First-principles data

Cs₆LaSc(AsO₄)₄ [No. 12] by HSE06 -> computed smallest direct band-gap energy E_g,dir 5.70 eV
SrGeSi₃O₉ [No. 188] by r²SCAN -> volume per atom 12.4 Å³ per atom
NV (charge state −1, cap = 2 × Ge) in zinc-blende SiC with strain components (0%, +0.6%, 0%) and isotope fractions [¹³C] = 0.9% and [²⁹Si] = 4.7% by r2SCAN hyperfine tensors in a cluster-correlation expansion -> Ramsey dephasing time 0.427 µs, spin coherence time T_2 1.43 ms
K₂CdBr₂F₂ [No. 139] by r2SCAN, averaged at 300 K -> average hole effective mass 3.63 m0
LaCuC [No. 12] by r²SCAN -> heat of formation -0.23 eV per atom
B-doped diamond (C) with a dopant concentration of 10^17.5 cm⁻³, annealed at 600 °C after growth at 800 °C and a hydrogen pressure of 10^−1 bar by r2SCAN (remark: hydrogen from H2 or its compound with the anion, whichever gives it the lower chemical potential; in holes, at the solubility limit) -> log10 of the doping limit in cm⁻³ 17.08
SnIF [No. 62] by the study of doping limits (r2SCAN+rVV10, against HSE06's band edges) -> p-type Fermi-level pinning energy above the valence-band maximum 0.39 eV, n-type doping limit below the conduction band minimum 1.69 eV
C15 SrRh₂, (311) surface by PBE -> surface formation energy 1.21 J m-2
Ag11Bi [C2/m], (001) surface by PBEsol -> surface formation energy 0.32 J m-2
CuAuO₂ [No. 12] by r²SCAN -> theoretical density 9.57 g cm⁻³, energy relative to competing phases 24 meV atom⁻¹, cohesive energy (E_coh) 3.71 eV per atom, DOS at the Fermi level 0.47 per eV per atom
CaAl₂ThO₆ [No. 11] by r²SCAN -> electron self-trapping energy 0.70 eV, self-trapped electron level depth 1.67 eV
Ru: the Ru(0001) surface with 3 C and 1 O added, structure 6d6e6b by PBEsol -> energy relative to the initial configuration 0.05 eV
BaEuO₂ [No. 129] by r²SCAN (remark: the magnetic order is undecided) -> maximum magnetic moment on an individual atom 6.62 μB, saturation magnetisation μ_0M_s 0.00 T, abs(P(E_F)) 0.0 %, energy of the lowest non-ferromagnetic order relative to the ferromagnetic state -2 meV per magnetic atom
CsPO₃ (cesium metaphosphate) [No. 62] by G₀W₀@r2SCAN -> lowest direct QP gap from one-shot GW starting from r2SCAN 8.43 eV, ΔE_g (direct minus fundamental, G0W0 from r²SCAN) 0.06 eV
Al₃AsSe₃ [No. 8] by HSE06+D3 -> computed smallest direct band-gap energy E_g,dir 1.92 eV, theoretical density 4.00 g cm⁻³, energy relative to competing phases 32 meV atom⁻¹
layered LiCrO2 [R-3m] by r²SCAN -> theoretical density 4.36 g cm⁻³, cohesive energy (E_coh) 5.12 eV per atom